We ran r²SCAN+rVV10 on Te substituting for I (3-fold site) in YPd3N2I2 [Cc] (1 in 8) and found that its electronic DOS in a window of about ±0.4 eV centered on the Fermi energy is 0.375 states/eV per atom.
When In₃Al₂GaN₆ [P31m] is calculated with PET-OMat-S (machine-learned potential), the longitudinal sound speed in the polycrystalline material is 6.610 km s⁻¹, the transverse wave speed cT in a polycrystalline solid is 3.713 km s⁻¹ and the Debye temperature from elastic constants is 517.0 K.